At the r2SCAN+rVV10 level, the cubic Nb₃Pt (110)/TiO₂ (101) (I4₁/amd) interface shows a shortest nearest-neighbour distance across the interface of 2.01 Å and an interfacial dipole energy of -0.997 eV. According to r2SCAN+rVV10, C2/m CuAl(10-1) on P63mc CdS(10-10) has a shortest nearest-neighbour distance across the interface of 2.28 Å and an interfacial dipole energy of -0.327 eV. According to r2SCAN+rVV10, the cubic YPt₃ (100)/chalcopyrite-type CuPN₂ (101) interface has a shortest nearest-neighbour distance across the interface of 2.13 Å and an interfacial dipole energy of -0.969 eV. At the r2SCAN+rVV10 level, the tetragonal TiAl₃ (101)/cubic ZnTe (110) interface, coincidence cell 2 shows a shortest nearest-neighbour distance across the interface of 2.55 Å and an interfacial dipole energy of 0.198 eV. According to r2SCAN+rVV10, the orthorhombic BaPd (010)/cubic BP (110) interface has a shortest nearest-neighbour distance across the interface of 2.56 Å and an interfacial dipole energy of -2.96 eV. According to r2SCAN+rVV10, the 3C-Ag (110)/cubic InSb (110) interface, coincidence cell 2 has a shortest nearest-neighbour distance across the interface of 2.67 Å and an interfacial dipole energy of -0.198 eV. At the r2SCAN+rVV10 level, the rhombohedral Sb (0001)/orthorhombic Rb₂P₃ (111) interface shows a shortest nearest-neighbour distance across the interface of 3.44 Å and an interfacial dipole energy of 1.52 eV. According to r2SCAN+rVV10, Fm-3m TaC(100) on Pca21 HfO2(100) has a shortest nearest-neighbour distance across the interface of 2.08 Å and an interfacial dipole energy of -0.752 eV. According to r2SCAN+rVV10, the cubic Si (111)/zircon-type HfSiO₄ (100) interface has a shortest nearest-neighbour distance across the interface of 1.80 Å. At the r2SCAN+rVV10 level, the cubic TiN (100)/InSe (0001) (P-6m2) interface shows a shortest nearest-neighbour distance across the interface of 3.02 Å and an interfacial dipole energy of -1.33 eV. According to r2SCAN+rVV10, Im-3m Nb(110) on Pnma CaSnO3(001) has a shortest nearest-neighbour distance across the interface of 2.07 Å and an interfacial dipole energy of 1.34 eV. At the r2SCAN+rVV10 level, C2/m Ni3Sn4(100) on Pnna SnWO4(100) shows a shortest nearest-neighbour distance across the interface of 1.92 Å and an interfacial dipole energy of -0.563 eV. According to r2SCAN+rVV10, the monoclinic Nb₂Se (001)/rhombohedral Al₂O₃ (01-12) interface has a shortest nearest-neighbour distance across the interface of 2.26 Å and an interfacial dipole energy of 0.0976 eV. According to r2SCAN+rVV10, the tetragonal V₃B₂ (100)/rhombohedral La₄Ti₃O₁₂ (01-12) interface has a shortest nearest-neighbour distance across the interface of 1.88 Å and an interfacial dipole energy of 2.13 eV. According to r2SCAN+rVV10, the hexagonal NdGa₂ (10-11)/cubic Mg₂Si (111) interface has a shortest nearest-neighbour distance across the interface of 2.59 Å and an interfacial dipole energy of 1.05 eV. At the r2SCAN+rVV10 level, Im-3m Ta(110) on F-43m AlSb(100), fit 2 shows a shortest nearest-neighbour distance across the interface of 2.61 Å and an interfacial dipole energy of 0.589 eV. According to r2SCAN+rVV10, the hexagonal NbN (10-12)/cubic CsF (100) interface has a shortest nearest-neighbour distance across the interface of 2.26 Å and an interfacial dipole energy of 2.69 eV. According to r2SCAN+rVV10, the cubic SrTe (100)/SiC (100) (F-43m) interface has a shortest nearest-neighbour distance across the interface of 2.18 Å. At the r2SCAN+rVV10 level, the cubic Si (100)/SiC (100) (F-43m) interface, coincidence cell 2 shows a shortest nearest-neighbour distance across the interface of 1.86 Å. At the r2SCAN+rVV10 level, the cubic SrTiO₃ (100)/orthorhombic SrBi₂Ta₂O₉ (100) interface shows a shortest nearest-neighbour distance across the interface of 1.94 Å and an interfacial dipole energy of -1.34 eV. At the r2SCAN+rVV10 level, the monoclinic CuAl (001)/half-Heusler LiAlGe (110) interface shows a shortest nearest-neighbour distance across the interface of 2.46 Å and an interfacial dipole energy of 0.858 eV. At the r2SCAN+rVV10 level, the SiO₂ (001) (I-42d)/rhombohedral AlF₃ (01-12) interface shows a shortest nearest-neighbour distance across the interface of 1.67 Å and an interfacial dipole energy of -0.598 eV. At the r2SCAN+rVV10 level, P-3m1 TiSe2(0001) on Fm-3m Cs2TeCl6(111) shows a shortest nearest-neighbour distance across the interface of 3.49 Å and an interfacial dipole energy of 0.192 eV. At the r2SCAN+rVV10 level, the cubic TiN (100)/tetragonal ZnSnAs₂ (100) interface shows a shortest nearest-neighbour distance across the interface of 2.21 Å and an interfacial dipole energy of -1.08 eV.